Simulation summary

compound & symmetry & theory & average volume per atom [Å³ per atom] \\
\hline
PtGaSi$_2$ & Cmcm & r2SCAN meta-GGA & 19 \\